| crystal | case | functional | remark | E$_{B}$(Mo 3d5/2) (E$_{F}$ = 0, calibrated to one experimental line) [eV] | XPS chemical shift of Mo 3d5/2 from the substrate component [eV] |
|---|---|---|---|---|---|
| p(2×1)-O/Mo(110) (0.5 ML, threefold hollow) | surface Mo atom (bonded to O and 10 Mo, and to Cl of the adsorbate; 1.1 Å below the adsorbate-free surface's top heavy atom) beside intact adsorbed SiMe3Cl, at a coverage of 0.89/nm² | PBEsol ΔSCF on r2SCAN+rVV10 geometries | its lab check passed, but had no case like this; at best metastable, as a reacted form is lower | 228.07 | 0.18 |